Calculated properties

formula	space group	method	vibrational free energy F_vib at T = 50 K [meV/atom]	vibrational free energy F_vib at T = 100 K [meV/atom]	vibrational free energy F_vib at T = 200 K [meV/atom]	vibrational free energy F_vib at T = 298 K [meV/atom]	vibrational free energy F_vib at T = 600 K [meV/atom]	vibrational free energy F_vib at T = 1000 K [meV/atom]
tetragonal Ti2Pt2InSb	#122	r²SCAN	30	27	8	-22	-156	-393